Calculated properties

Calculations on the (0001) facet of Pb₂W (P6₂22, no. 180) (10.1 Å film) with PBE yield a vacuum work function of 4.20 eV.